With a mean-field microkinetic model on rev-vdW-DF2 (worse than guessing on published processes), we obtain for thermal ALD, NiCp(NO)/H₂, Ni on Ni(111) (doses: 10 Pa for 2 s then 100 Pa for 10 s, with 5 s purges) (remark: this model missed its lab check; may miss an oxide, with no Hubbard U; the model has no sink for the precursor's carbon, so any that stays limits growth; no sign that the precursor is stable; the precursor may go on decomposing, so the real window may end far lower; the film may be impure) a highest temperature of the ALD window (scanned from 50 to 400 °C) of 400 °C.

Calculations on AB-type thermal ALD of Mo on Mo(111) (A = bis(ethylbenzene)molybdenum, B = H₂O) (doses: 10 Pa for 2 s then 100 Pa for 10 s, with 5 s purges, PhEt: ethylbenzene) with a mean-field microkinetic model on rev-vdW-DF2 (worse than guessing on published processes) (remark: this model missed its lab check; the precursor already loosens a ligand as it lands; the model has no sink for the precursor's carbon, so any that stays limits growth; no sign that the precursor is stable; saturation is unsure, as dense layers rebuild the surface; rests on which adsorbates are assumed to crowd each other; the precursor may go on decomposing, so the real window may end far lower; the film may be impure; near this end, growth that counts as self-limited may still rise with the dose) yield a highest temperature of the ALD window (scanned from 50 to 400 °C) of 400 °C.

With a mean-field microkinetic model on rev-vdW-DF2 (worse than guessing on published processes), we obtain for [Cu(Me-amd)]2/Al(CH₃)₃ thermal ALD of Cu on Cu(111) (doses: 10 Pa for 2 s then 100 Pa for 10 s, with 5 s purges, Me-amd: N,N'-dimethylacetamidinate) (remark: this model missed its lab check; the window may not be saturated; the precursor already loosens a ligand as it lands; the model has no sink for the precursor's carbon, so any that stays limits growth; no sign that the precursor is stable) a highest temperature of the ALD window (scanned from 50 to 400 °C) of 100 °C.

With a mean-field microkinetic model on rev-vdW-DF2 (worse than guessing on published processes), we obtain for thermal ALD of W on W(110) from WOCl4, then Si2H6 (doses: 10 Pa for 2 s then 100 Pa for 10 s, with 5 s purges) (remark: this model missed its lab check; some by-products' volatility is assumed; rests on which adsorbates are assumed to crowd each other; the precursor may go on decomposing, so the real window may end far lower; the film may be impure; by-products leave only because the model's crowding weakens their binding; the window has gaps) a highest temperature of the ALD window (scanned from 50 to 400 °C) of 400 °C.

With a mean-field microkinetic model on rev-vdW-DF2 (worse than guessing on published processes), we obtain for plasma-free ALD of Rh on Rh(211) with (ethylcyclopentadienyl)(1,3-cyclohexadiene)Rh(I) dosed first and HCOOH second (doses: 10 Pa for 2 s then 100 Pa for 10 s, with 5 s purges, chd: 1,3-cyclohexadiene) (remark: this model missed its lab check; every site acts as a step edge in the model; the precursor already loosens a ligand as it lands; the model has no sink for the precursor's carbon, so any that stays limits growth; no sign that the precursor is stable; the precursor may go on decomposing, so the real window may end far lower; the film may be impure) a highest temperature of the ALD window (scanned from 50 to 400 °C) of 400 °C.